compound	symmetry	case	functional	remark	result
rhombohedral Rb3LaCl6	R-3	-	PBEsol	-	wavenumber of the lowest-lying optical phonon at the Brillouin zone centre (negative if imaginary) 50.15 1/cm; ⟨ε_∞⟩ 2.456; directionally averaged long-wavelength refractive index 1.567; linear birefringence (e-ray index minus o-ray index) 0.021
hexagonal Sc2MoB6	P6/mmm	-	LDA	-	wavenumber of the lowest-lying optical phonon at the Brillouin zone centre (negative if imaginary) 272.3 1/cm
InAl3AsSb3	R3m	on the lattice of InAl3PSb3	r²SCAN	-	wavenumber of the lowest-lying optical phonon at the Brillouin zone centre (negative if imaginary) 38.78 1/cm
trigonal SrNiSeO6	P312	P = 6 GPa	r²SCAN	-	wavenumber of the lowest-lying optical phonon at the Brillouin zone centre (negative if imaginary) 142.2 1/cm; ⟨ε_∞⟩ 4.997; directionally averaged long-wavelength refractive index 2.235
TlTeH	P-1	+1.6% biaxial strain in the (100) plane, other dimensions held	r2SCAN+rVV10	doubtful: the result may have an error that comes from the set-up or the analysis	wavenumber of the lowest-lying optical phonon at the Brillouin zone centre (negative if imaginary) -103.4 1/cm
TaNb5S6	P-31m	+3% biaxial strain in the (0001) plane, other dimensions held	r²SCAN	-	wavenumber of the lowest-lying optical phonon at the Brillouin zone centre (negative if imaginary) 54.07 1/cm
monoclinic Ca5B3O9F	Cm	+1.5% uniaxial deformation along [010], cell otherwise fixed	r²SCAN	-	wavenumber of the lowest-lying optical phonon at the Brillouin zone centre (negative if imaginary) 42.17 1/cm; ⟨ε_∞⟩ 2.774; directionally averaged long-wavelength refractive index 1.666
orthorhombic ordered AlAs0.25Sb0.75	Pmm2	-	PBEsol	-	wavenumber of the lowest-lying optical phonon at the Brillouin zone centre (negative if imaginary) 58.24 1/cm